Calculated properties

1. orthorhombic Al$_{2}$Co$_{9}$Ga in Immm: PBEsol average distance d$_{avg}$ from Ga to the 8 nearest atoms 2.420 Å